First-principles data

bare InAs(110), Mo atom (in ClMoO2; bonded to 2 O and Cl, and to As of the surface) of the adsorbed product of the step MoO2Cl2 → MoO2Cl* + Cl*, coverage 0.64 per nm² by PBEsol ΔSCF on r²SCAN+rVV10 geometries (remark: not checked against measurements; the product may have lower forms; less sure, as electrons probably drifted into a level that the hole pulls down; less sure for a transition metal in a compound) => E<sub>B</sub>(Mo 3d5/2) − E<sub>B</sub>(Mo 3d5/2, Mo bonded to 2 O and 2 Cl in MoO<sub>2</sub>Cl<sub>2</sub> gas) -3.96 eV